Calculated properties

Crystal  Space group  System  Method  Remark  Result
macedonite (PbTiO₃)  -  tantalum substitutional on titanium  DD-RSH-CAM  -  shortest Ta–O separation, defect charge +1 1.80 angstrom; off-center displacement of Ta (charge state +1) 0.13 angstrom; shortest Ta–O separation, defect charge 0 1.82 angstrom; off-center displacement of Ta (charge state 0) 0.16 angstrom
YAG (Y₃Al₅O₁₂)  -  tantalum substitutional on aluminum, lattice site of multiplicity 16 and Wyckoff letter a, bonded to 6 O, bond lengths averaging 1.92 Å  hybrid DFT (HSE06)  -  shortest Ta–O separation, defect charge -1 2.02 angstrom; off-center displacement of Ta (charge state -1) 0.25 angstrom; shortest Ta–O separation, defect charge -2 2.10 angstrom; off-center displacement of Ta (charge state -2) 0.30 angstrom
α-Ga2O3  R-3c  interstitial Ta  DFT (r2SCAN)  -  shortest Ta–O separation, defect charge +5 1.86 angstrom; shortest Ta–O separation, defect charge +3 1.90 angstrom
HfZrO₄  Cmmm, No. 65  tantalum interstitial defect  hybrid DFT (HSE06)  -  shortest Ta–O separation, defect charge -2 2.18 angstrom; shortest Ta–O separation, defect charge -3 2.17 angstrom
Ta on W's site beside O on Se's site in free-standing monolayer 2H-WSe2  -  -  hybrid DFT (HSE06)  such sites, shapes and spins missed their lab check  distance from Ta to the nearest O atom, charge state q = 0 2.02 angstrom; QB(Ta) at q = 0 1.84 e; distance from O to the nearest Ta atom, charge state q = 0 2.02 angstrom; QB(O) at q = 0 -1.20 e; spin magnetic moment per supercell, charge state -1 0.0 Bohr magnetons; distance from Ta to the nearest O atom, charge state q = -1 2.07 angstrom
rhombohedral YOF  R3̄m, No. 166  tantalum substitutional on yttrium  DFT (r2SCAN)  this charge state isn't settled  shortest Ta–O separation, defect charge -2 2.05 angstrom; off-center displacement of Ta (charge state -2) 0.53 angstrom
Pb₂ZrTiO₆  R3m, No. 160  tantalum substitutional on zirconium  DFT (r2SCAN)  this charge state isn't settled  shortest Ta–O separation, defect charge 0 1.89 angstrom; off-center displacement of Ta (charge state 0) 0.04 angstrom
alpha-SnO  P4/nmm, No. 129  tantalum interstitial defect  DD-RSH-CAM  -  shortest Ta–O separation, defect charge +3 1.92 angstrom; shortest Ta–O separation, defect charge +2 1.94 angstrom; shortest Ta–O separation, defect charge +1 1.95 angstrom; shortest Ta–O separation, defect charge 0 1.96 angstrom